At the DD-PBE0 on HSE06 geometries level, Ca on Hf's site next to F on O's site in monoclinic HfO2 (P21/c) (charge 0, spin 1/2, on the O site with 3 Hf at a mean 2.08 Å, about C1 symmetry, nucleus: Hf with 7 O at 2.04 to 2.24 Å, 3.19 Å from the atom with the most spin) (remark: this charge is never the stable one) shows a net spin on the atom (in its Voronoi cell) of -0.003 electrons.